First-principles data

GGA-PBE run on TiGeO4 (space group Cmmm), +2% biaxial strain in the (100) plane (remark: doubtful) finished: lowest optical phonon at the zone centre (negative if imaginary) = 53.99 cm⁻¹, mean electronic relative permittivity = 6.234
LAK run on CsPt2Se3 (space group R-3m) finished: theoretical smallest direct gap = 1.275 eV
GGA-PBE run on CsSr2AsI2 (space group P-6m2) finished: elastic constant C13 = 9.75 GPa, elastic constant C33 = 44.98 GPa, elastic constant C44 = 11.71 GPa
PET-MAD-S 1.6 (machine-learned potential) run on orthorhombic CoVSi (space group Amm2, no. 38), (001) in-plane biaxial strain of -1.5% finished: energy relative to the unstrained cell = 7.652 meV/atom, mean in-plane stress, positive in tension = -7.309 GPa
GGA-PBE run on Al2InGaO6 (space group R3) (remark: doubtful) finished: hole mass (harmonic mean over directions) = 1.998 m_e
GGA-PBEsol run on Tl2ClI, sheet finished: theoretical smallest direct gap = 2.187 eV
r²SCAN run on monoclinic AlNi (space group C2/m, no. 12), (010) in-plane biaxial strain of -1% finished: density of states within about 0.2 eV of the Fermi level = 0.480 states/eV per atom, energy relative to the unstrained cell = 2.220 meV/atom, mean in-plane stress, positive in tension = -2.844 GPa
SevenNet-0 (machine-learned potential) run on monoclinic Ga3PAsSb (space group Cm, no. 8) finished: formation energy = -0.3 eV/atom
MACE-MPA-0+D3(BJ) (machine-learned potential) run on Ga8SnGeO16 (space group P-1) finished: shear modulus (Hill average) = 67.92 GPa, Young's modulus (Hill average) = 176.5 GPa, Poisson's ratio (Hill average) = 0.299, longitudinal speed of sound in a polycrystal = 6.503 km/s, transverse speed of sound in a polycrystal = 3.481 km/s, elastic Debye temperature = 513.5 K
SevenNet-l3i5 (machine-learned potential) run on Mg8S7Se (space group P3m1), -1% uniaxial strain along [1-100] finished: energy relative to the unstrained cell = 0.397 meV/atom, uniaxial stress, positive in tension = -0.537 GPa
GGA-PBEsol run on tetragonal SnCoLa2O6 (space group P4/mmm, no. 123), under 6 GPa pressure finished: change in volume = -3.099 %
GGA-PBE run on orthorhombic YNa2Te2F (space group Cmmm, no. 65) (remark: without LO-TO splitting) finished: highest zone-center phonon frequency = 286 cm-1
r²SCAN run on HfTi4S5Se5 (space group P3m1) finished: density of states within about 0.4 eV of the Fermi level = 0.208 states/eV per atom
GGA-PBEsol run on WTiCN (space group P-3m1), -0.75% biaxial strain in the (0001) plane finished: volume = 10 Å³/atom
GGA-PBEsol run on ScInGa2O6 (space group R3), +0.75% biaxial strain in the (0001) plane finished: theoretical smallest direct gap = 2.866 eV
GGA-PBEsol run on cubic Ni4LaGd (space group F-43m, no. 216), constrained to the GdLaPt4 lattice (remark: doubtful) finished: density of states within about 0.2 eV of the Fermi level = 0.561 states/eV per atom, spin polarisation near the Fermi level = -2.39 %